Computed values

cleavage of the Si–O bond by H₂SO₄ in water for the Si(OSiH₃)F₂-OSiH₃ cluster model of SiO₂, 3 further explicit waters, etchant at 1 mol/L, its parts already together, associative path; r2SCAN-D4/SMD//B3LYP-D4 (remark: this method missed its lab check; the change with temperature is unreliable); log10 of the Eyring rate per bond in s⁻¹ (80 °C, 1 mol/L of preassociated etchant) 0.9; log10 of the Eyring rate per bond in s⁻¹ (160 °C, 1 mol/L of preassociated etchant) 1.2
Si0.5Ge0.5(100)-(2×1), with one H on each dimer atom, full inhibitor layer of aniline (bound by aniline → C6H6N* + H*, opening a bond of the surface), 1.22 nm² cell, 3.3 molecules per nm²; optB88-vdW//r2SCAN+rVV10 (remark: r2SCAN+rVV10 missed its lab check on layers' densities and losses; this layer may not form); mean reaction energy per molecule -0.64 eV; reaction energy of putting back the most weakly held molecule -0.54 eV
initial adduct of Al(CH₃)₃ with Si(OH)(NH₂)₃ in their gas-phase reaction to form Al(OSi(NH₂)₃)(CH₃)₂ and CH₄, singlet; second reactant: a molecular model of a silanol on nitride; surface modeled: silicon nitride; PW6B95-D3(BJ)//ωB97X-D3(BJ) (remark: not checked against measurements); enthalpy at 298 K relative to the separated reactants -106.4 kJ/mol
hcp Cd [P6₃/mmc, #194], r2SCAN structure; PBEsol; mean Fermi velocity 15.4 ×10⁵ m/s
Hi⁺ bonded to O at the 180° domain boundary on the (010) plane in polar Pca2₁ ZrO₂, with the tetragonal pattern kept and the polar layers in register, charge +1, defect at (0.25, 0.75, 0.25) of the non-polar parent's cell, 3-fold O site, one defect per 54 Å² of wall; r2SCAN+rVV10 (remark: the proton changes its anion as the wall passes); shortest bond of H (at its best place at the wall) 0.97 Å; Bader charge of H (at its best place at the wall) 0.57 e; shortest bond of H (in its preferred domain) 0.97 Å; Bader charge of H (in its preferred domain) 0.57 e
HfZrO4 [P-1], La on Zr's site, an ordered alloy, with the pure elements as reservoirs; rev-vdW-DF2 with HSE06 band edges (remark: not checked against measurements); formation energy with Fermi level in mid gap 2.10 eV; most stable charge with Fermi level in mid gap -1 e
gaseous RuMeF, name: fluoro(methyl)ruthenium; ωB97M-V without VV10//ωB97X-D3(BJ) (remark: not checked against measurements); mean static electronic polarizability 7.54 Å³
reaction CH3C(CH2)CH2* → tmm* + H* on Ru/Si-terminated CsCl-type RuSi(110), tmm: trimethylenemethane; harmonic transition-state theory on r2SCAN+rVV10//rev-vdW-DF2 (remark: the same calculation in rev-vdW-DF2 missed its lab check on barriers); log10 of the forward rate constant in s⁻¹ (200 °C) 1.4; log10 of the forward rate constant in s⁻¹ (300 °C) 3.3; log10 of the forward rate constant in s⁻¹ (400 °C) 4.7; log10 of the backward rate constant in s⁻¹ (300 °C, per site at unit coverages) 6.8
a-In–Ga–Zn–O with cation ratio In:Ga:Zn = 4:2:3, O atom (bonded to 2 In, 1 Ga and 1 Zn at 1.87 to 2.22 Å), defect-free, quenched sample 3; LAK on r2SCAN geometries (remark: such values missed their lab check; a learned potential made the glass); quadrupole coupling C_Q of ¹⁷O 2.75 MHz
Ru at the Σ3 (111)[11̄0] STGB of Mo (bcc), substituting for Mo, 2.91 solute atoms per nm²; r2SCAN; shortest Ru-Mo distance 2.43 Å; Bader charge of the Ru solute -1.03 e; expansion normal to the boundary, relative to the clean one -0.07 Å
hcp Ru asymmetric 70° GB (10 6̄ 4̄ 1)/(8 6̄ 2̄ 9̄) with interstitial F, site ranked 3 of 79 from the most stable by a learned potential, 0.99 solute atoms per nm²; RPBE (remark: not checked against measurements); segregation energy from its most stable site in bulk Ru (negative if bound) -2.52 eV
monoclinic Ga₂O₃, (F_O–Va_Ga) defect complex, charge 0, spin 1, on the Ga site with 4 O at a mean 1.84 Å and the O site with 3 Ga at a mean 1.91 Å, about C1 symmetry, nucleus: Ga with 6 O at 1.92 to 2.10 Å, 1.98 Å from the atom with the most spin, mean of 2 alike; HSE06 (remark: the isotropic part lacks core polarization); isotropic ⁶⁹Ga hyperfine coupling a -41.8 MHz; axial ⁶⁹Ga hyperfine coupling b (A∥ = a + 2b) -0.38 MHz
neutral V atom interacting with a neutral Y atom in vacuum, lowest electronic state found, spin-unrestricted; scalar-relativistic CCSD(T) (remark: unlike r2SCAN's); net number of unpaired spins (2.2 Å apart) 6
Br⁻ formation via the gas-phase ion-pair process MnBr + e → Br⁻ + Mn⁺ + e; CCSD(T)//ωB97X-D3(BJ) (remark: not checked against measurements); thermochemical threshold energy at 0 K 7.01 eV
reaction Rh(MeCp)(chd)* → Rh(chd)* + (MeCp)* on Rh(111), chd: 1,3-cyclohexadiene; optB88-vdW//rev-vdW-DF2 (remark: this method puts whole depositions too far uphill); reaction energy (each species adsorbed separately) -2.11 eV
α-quartz SiO2 [P3221], Hf on Si's site next to interstitial H, charge -1, C1 symmetry, local vibrational mode: the 3rd highest of 4, in a phonon gap; r2SCAN (remark: its lab check passed, but had no case like this); harmonic wavenumber 981 cm-1; harmonic wavenumber (72-site cell, one k-point) 990 cm-1